noncrystalline SiO$_2$ surface with 4.1 OH per 100 Å², etch step (*O)3SiF + PF5(g) → (*O)2SiF2 + *OPF4 (PF5 breaking the Si-O back bond), attack on the 1.60 Å bond of the Si with pre-reaction bonds to F (1.58 Å) and O (1.60, 1.61, 1.63 Å), in a cell of 1.45 nm² / HSE06-D3(BJ)//r2SCAN+rVV10 (remark: r2SCAN+rVV10 missed its lab check on barriers; one patch of a glass that a learned potential made; one site of one small amorphous model; the reference surface relaxed to a lower form; the surface is metastable, as it has a lower form) / intrinsic activation barrier (referenced to the adsorbed reactants): 1.39 eV / relative TS energy (separated reactants = 0): 0.94 eV / backward activation energy E$_a$,b: 0.78 eV / overall barrier height (largest energy of any state relative to any preceding state): 1.39 eV
Ge(110):H (1 H per top Ge), etch step (*Ge)(*GeH)2Ge(OH) + H2O(g) → (*Ge)(*GeH)Ge(OH)2 + *GeH2 (H2O breaking the Ge-Ge chain bond), A$_{cell}$ = 1.36 nm² / rev-vdW-DF2//r2SCAN+rVV10 (remark: r2SCAN+rVV10 missed its lab check on barriers) / intrinsic activation barrier (referenced to the adsorbed reactants): 2.05 eV / relative TS energy (separated reactants = 0): 1.70 eV / backward activation energy E$_a$,b: 0.78 eV